DFT results

At the r2SCAN (CP2K, on a learned potential's structure, mesh: 2) level, the oxygen atom moving along Si(III)-Si(III)-O at the interface between (001)-oriented silicon and SiO2 (model B, entry no. 1, Si-Si bond length of 2.26 Å and Si-O-Si bond angle of 123 degrees) under an applied strain of -5.0% shows a hop reaction energy (EFS − EIS) of 6.39 eV and a hopping barrier of 6.93 eV.